Simulation summary

Q: What does DD-RSH-CAM give for GaLiSTe in Cc?
A: The computed band gap is 3.44 eV.

Q: What does PBEsol+SOC give for ZrHfRu2 in Fm-3m?
A: The density of states within about 0.2 eV of the Fermi level is 0.240 states/eV per atom and the mean Fermi velocity is 4.264 10⁵ m/s.

Task: estimate the MACE-MPA-0 (machine-learned potential) result for intermetallic TiNi2 in Cmcm.
Answer: elastic Debye temperature 396.8 K

Task: estimate the r2SCAN result for intermetallic La2Rh in Fm-3m.
Answer: energy of formation -0.54 eV/atom